Simulation summary

Crystal	Symmetry	System	Functional	Remark	Result
Y2Mg3SiGe	P-1	-	SevenNet-l3i5 (machine-learned potential)	-	volume per atom 22.4 A^3/atom
La1 Pt2 Si1 Zn1	P4/nmm	(100) facet, 6.3 Å thick layer	DFT-HSE06	-	calculated band gap 0.00 eV
silver gallium ditelluride	P21/c	(010) facet, 8.2 Å thick layer	DFT-HSE06	-	nearest-neighbor distance averaged over all atoms 2.630 angstrom; geometric slab thickness excluding atomic radii 7.173 angstrom; minimum distance between any two atoms 2.512 angstrom
B1 Nb1 W1	Cmcm	-	r²SCAN-L	doubtful: it includes the strain energy of another functional's geometry	formation energy per atom -0.51 eV/atom